Simulation summary

Formula & Case & Functional & Remark & Result \\
\hline
Cl-covered Si(001)-2×1, strained by +1.5% in its plane & reaction Ge (second layer) + Si (top layer) → Ge (top layer) + Si (second layer) (direct exchange between the top two layers; the two bonded atoms swap places directly, with no adatom or vacancy to help), periodic surface cell, 2.44 nm² & transition-state theory on rev-vdW-DF2//r2SCAN+rVV10 & not checked against measurements & log10 of the rate constant of crossing the barrier in s⁻¹ (400 °C) -8.5; log10 of the rate constant of crossing the barrier in s⁻¹ (600 °C) -3.4; log10 of the rate constant of crossing the barrier in s⁻¹ (800 °C) -0.2; log10 of the rate constant of crossing the barrier in s⁻¹ (1000 °C) 2.0 \\
Si(100)-(2×1):H, one H per surface dimer atom & reaction Si-H* + Hf(MeCp)2Me(OMe) → Si-Hf(MeCp)2(OMe)* + CH4 (ligand exchange on a hydrogen-ended surface), periodic surface cell, 1.18 nm² & transition-state theory on rev-vdW-DF2//r2SCAN+rVV10 & not checked against measurements & log10 of the rate constant of crossing the barrier in s⁻¹ (from the adsorbed state, 100 °C) -3.4; log10 of the rate constant of crossing the barrier in s⁻¹ (from the adsorbed state, 200 °C) 0.2; log10 of the rate constant of crossing the barrier in s⁻¹ (from the adsorbed state, 300 °C) 2.5; log10 of the rate constant of crossing the barrier in s⁻¹ (from the adsorbed state, 400 °C) 4.1 \\
α-cristobalite SiO$_{2}$(101) with a single-silanol density of 4.9 nm⁻² & reaction O-H* + NbCl5 → O-NbCl4* + HCl (first ligand exchange), slab area 1.63 nm² per cell & transition-state theory on rev-vdW-DF2//r2SCAN+rVV10 & r2SCAN+rVV10 missed its lab check on barriers & log10 of the rate constant of crossing the barrier in s⁻¹ (from the adsorbed state, 300 °C) 8.1; log10 of the rate constant of crossing the barrier in s⁻¹ (from the adsorbed state, 400 °C) 8.8 \\